Simulation summary

With DD-PBE0 on HSE06 geometries, we obtain for scandium incorporated on the zirconium sublattice in monoclinic zirconium oxide (charge 0, spin 1/2, about C1 symmetry, nucleus: Zr with 7 O at 2.05 to 2.26 Å, 2.26 Å from the atom with the most spin) (remark: a lower, rearranged state exists; the isotropic part lacks core polarization) a ⁹¹Zr anisotropic hyperfine coupling constant b (A∥ = a + 2b) of 0.48 MHz.